Ba3Ti2PbO9 (Amm2), neutral Pb-on-Ba antisite (site 1 of 2), 30-atom cell by hybrid DFT (HSE06) => computed max. energy gap near E_F 1.948 eV, computed energy gap between occupied and unoccupied states 1.948 eV